Computed values

| compound | symmetry | system | theory | result |
|---|---|---|---|---|
| TiCoSi | Pnma | ε_[100] = +1%, uniaxial | WC | density of states within about 0.4 eV of the Fermi energy 0.757 states/eV per atom |
| Ti9O17 | P-1 | ε_biax = -1% in the (010) plane | GGA-PBEsol | density of states within about 0.4 eV of the Fermi energy 0.477 states/eV per atom; strain-induced change in total energy 2.274 meV per atom; average in-plane normal stress (+ tensile, − compressive) -3.680 GPa |